HSE06 hybrid DFT run on Sc8B15C (space group P-6m2) finished: average DOS within approximately ±0.4 eV of the Fermi level = 0.224 states/eV per atom